First-principles data

r2SCAN gives tetragonal ordered AlAs0.5P0.5 in P-4m2, tetragonal an incompressibility of 83 GPa. PBEsol predicts that ZnO has an incompressibility of 146 GPa. In experiments on it, the bulk modulus is 144 GPa (wurtzite, single crystal, average computed from measured stiffnesses). PET-MAD-S 1.6 (machine-learned potential) predicts that trigonal Cd2MgPAs in P3m1, trigonal has an incompressibility of 62 GPa. r2SCAN+rVV10 gives cubic GaLu2Mg in Fm-3m, cubic an incompressibility of 59 GPa. PBEsol predicts that trigonal HgCd2F6 in P-3m1, trigonal has an incompressibility of 106 GPa. MACE-MPA-0 (machine-learned potential) predicts that monoclinic ordered Sn0.4Si0.6C in Cm, monoclinic has an incompressibility of 178 GPa. RPBE predicts that Mg2Cd2Zn3Se7 in R3m has an incompressibility of 49 GPa. PET-OMat-S (machine-learned potential) gives SnZnSeTe in Pm an incompressibility of 17 GPa. MACE-MPA-0+D3(BJ) (machine-learned potential) gives LaScIn2O6 in P-3m1 an incompressibility of 145 GPa. PET-OMAD-S (machine-learned potential) predicts that tetragonal PbAgLaSb in P4/nmm, tetragonal has an incompressibility of 58 GPa. MACE-MPA-0 (machine-learned potential) predicts that tetragonal FeCo2CSn in P4/mmm, tetragonal has an incompressibility of 220 GPa. MACE-MPA-0 (machine-learned potential) gives monoclinic ordered NiSi0.75Ge0.25 in Pm, monoclinic an incompressibility of 157 GPa. PET-OMAD-S (machine-learned potential) gives monoclinic VTi3Hf2N6 in Cm, monoclinic an incompressibility of 254 GPa. PET-OMAD-S (machine-learned potential) gives HfZrV2W2 in Pmma an incompressibility of 176 GPa. MACE-MPA-0 (machine-learned potential) predicts that cubic ordered Sc0.75In0.25N in Pm-3m, cubic has an incompressibility of 190 GPa. MACE-MPA-0 (machine-learned potential) gives CoCu2 in C2/m an incompressibility of 140 GPa.